Simulation summary

We ran DFT-r2SCAN on tetragonal NdBi2O4Cl in P4/mmm and found that its in-plane (ab) electron effective mass is 0.25 m_e and its electron effective mass along c is 0.53 m_e.

We ran DFT-r2SCAN on monoclinic Sr2BiZrO6 in P2_1/c and found that its ħω_p (intraband, unscreened) is 2.31 eV, its energy of the lowest plasmon mode is 1.01 eV, its onset of interband transitions is 2.11 eV, its above-plasmon transparency window width is 1.10 eV, its solar absorptance at zero transmittance is 79 % and its T_lum (film thickness 10 nm) is 70 %.

When K3Po2S in P-62m is calculated with r2SCAN+rVV10, the real permittivity ε′ at 633 nm is 0.51 and the ε″(633 nm) is 0.29.

We ran DFT-r2SCAN on tetragonal EuGaAl3 in I4mm and found that its number of 5d electrons per europium atom in filled states is 1.8, its band center ε_5d − EF of occupied Eu states is -3.14 eV, its number of 4f electrons per europium atom in filled states is 6.8, its band center ε_4f − EF of occupied Eu states is -0.61 eV, its number of 4s electrons per gallium atom in filled states is 1.0 and its band center ε_4s − EF of occupied Ga states is -7.41 eV.

We ran DFT-r2SCAN on K3La(AsO4)2 in P21 and found that its ratio of bulk modulus to shear modulus is 2.00, its longitudinal acoustic velocity is 4.55 km/s, its sound velocity vT (shear mode) is 2.49 km/s, its Debye-averaged speed of sound is 2.78 km/s, its Debye temperature θD is 329 K and its minimal lattice thermal conductivity (k_min) is 0.84 W/(m·K).

When tetragonal Rh5CuIn4 in P4/mmm is calculated with DFT-r2SCAN, the L* (CIELAB colour) is 77, the colour parameter a* is 1, the b* coordinate in CIELAB colour space is 1 and the CIE 1976 a,b chroma is 2.

When monoclinic ZrMn12 in C2 is calculated with DFT-r2SCAN, the V/N is 15 Å³ per atom.

When monoclinic Zr4CoNiP2 in Pm is calculated with DFT-r2SCAN, the 11 component of the elastic stiffness tensor in Voigt notation is 295 GPa, the 12 component of the elastic stiffness tensor in Voigt notation is 102 GPa, the 13 component of the elastic stiffness tensor in Voigt notation is 88.2 GPa, the 22 component of the elastic stiffness tensor in Voigt notation is 258 GPa, the 23 component of the elastic stiffness tensor in Voigt notation is 116 GPa and the 33 component of the elastic stiffness tensor in Voigt notation is 236 GPa.

When tetragonal La2ZnSnBi3 in P-4m2 is calculated with r2SCAN+rVV10, the plasma frequency ωp is 3.63 eV, the vF,rms is 6.22 ×10⁵ m/s, the figure of merit ρ0λ is 25.6 ×10⁻¹⁶ Ω m², the minimum unscreened plasma frequency is 2.26 eV, the largest intraband plasma frequency is 4.15 eV and the ρλ product along the best axis is 20.4 ×10⁻¹⁶ Ω m².

When cubic Ca3Rh4Ga4 in I-43m is calculated with DFT-r2SCAN, the ħω_p (intraband, unscreened) is 2.00 eV, the energy of the lowest plasmon mode is 11.65 eV, the plasmonic FOM (−Re ε/Im ε) at 633 nm is 0.38, the solar absorptance at zero transmittance is 42 %, the T_lum (film thickness 10 nm) is 37 % and the mean interband ε″ (800–2500 nm) is 43.

We ran DFT-r2SCAN on monoclinic La11Co5In in C2/m and found that its number of 5s electrons per indium atom in filled states is 1.3, its band center ε_5s − EF of occupied In states is -5.21 eV, its number of 5p electrons per indium atom in filled states is 2.3 and its band center ε_5p − EF of occupied In states is -1.07 eV.

We ran r2SCAN+rVV10 on monoclinic C18H12Br2S4 in P2_1/c and found that its energy above the convex hull is 194 meV per atom, its energy of cohesion is 4.99 eV atom⁻¹ and its theoretical density is 1.92 g cm⁻³.

When monoclinic C5H8O3S2 in P2_1/c is calculated with r2SCAN+rVV10, the mean Bader effective charge QB of C is 0.42 e, the mean Bader effective charge QB of H is 0.14 e, the mean Bader effective charge QB of O is -1.21 e and the mean Bader effective charge QB of S is 0.20 e.

We ran DFT-r2SCAN on tetragonal PdGaAl4 in I4_1/amd and found that its V/N is 18 Å³ per atom.

We ran r2SCAN shifted to the HSE06 gap on triclinic BaRuO4Cl in P-1 and found that its theoretical E_onset − Eg is 0.03 eV, its threshold energy for direct absorption of 10 per micrometer is 1.81 eV, its 589 nm absorption coefficient due to k-conserving transitions is 0.57 per μm and its ideal PCE at 0.5 μm absorber thickness (direct transitions only) is 16.3 %.

When orthorhombic FeSe2O5 in Pbcn is calculated with r2SCAN+U, the Fe-site Vzz is 18.9 ×10²¹ V/m², the asymmetry parameter of the electric field gradient at Fe is 0.64, the Se-site Vzz is -36.8 ×10²¹ V/m² and the asymmetry parameter of the electric field gradient at Se is 0.49.

When orthorhombic Sr2Fe2O5 in Pbam is calculated with r2SCAN+U shifted to the HSE06 gap, the threshold energy for direct absorption of 1 per micrometer is 3.93 eV, the theoretical E_onset − Eg is 0.13 eV, the threshold energy for direct absorption of 10 per micrometer is 4.11 eV, the 589 nm absorption coefficient due to k-conserving transitions is 0.00 per μm and the ideal PCE at 0.5 μm absorber thickness (direct transitions only) is 0.1 %.

We ran DFT-r2SCAN on tetragonal ordered SrIn0.8Al0.2 in P4/mmm and found that its bulk modulus B0 is 31 GPa.

When hexagonal CaPdIn in P-62m is calculated with DFT-r2SCAN, the shear modulus is 22.1 GPa, the modulus of elasticity is 59.8 GPa, the ν is 0.35, the theoretical density is 6.42 g cm⁻³, the B is 68.4 GPa and the A^U is 1.3.

When hexagonal CoIn in P6/mmm is calculated with DFT-r2SCAN, the V/N is 18 Å³ per atom.

We ran DFT-r2SCAN on triclinic Mg2InGa4 in P1 and found that its mean Bader atomic volume of magnesium is 7.7 Å3, its mean Bader atomic volume of indium is 28.4 Å3 and its mean Bader atomic volume of gallium is 24.3 Å3.

We ran DFT-r2SCAN on LaCuAl in C2/m and found that its number of 3p electrons per aluminum atom in filled states is 2.3 and its band center ε_3p − EF of occupied Al states is -2.12 eV.

We ran DFT-r2SCAN on hexagonal V2Rh3Ir3 in P-6m2 and found that its Fermi-level density of states is 0.44 per eV per atom.

When Cs4SnS4 in P42/nmc is calculated with r2SCAN+rVV10, the number of 5p electrons per cesium atom in filled states is 6.0, the centre of gravity of the occupied Cs 5p states with respect to the top of the valence band is -7.75 eV, the number of 5s electrons per tin atom in filled states is 1.1, the centre of gravity of the occupied Sn 5s states with respect to the top of the valence band is -7.66 eV, the number of 5p electrons per tin atom in filled states is 2.1 and the number of 3p electrons per sulfur atom in filled states is 5.1.